Computed values

| Compound | Space group | Case | Functional | Substitution energy E<sub>sub</sub> [eV] |
|---|---|---|---|---|
| HgCu<sub>2</sub>SiSe<sub>4</sub> | I-4, tetragonal | germanium substitutional on silicon, 1 out of 4 | DFT-PBEsol | 0.32 |